Calculated properties

- gas-phase dissociation CuCl(PMe3)⁺ → Cu(PMe3) + Cl⁺: ωB97M-V//ωB97X-D3(BJ) (remark: not checked against measurements; the double hybrid and the other functionals disagree) fragmentation energy at 0 K 9.67 eV